Q: What does DFT (PBE) give for GeSi3O8 (space group C2) (remark: doubtful: it includes the strain energy of another functional's geometry)?
A: The formation energy from the elements is -2.39 eV/atom.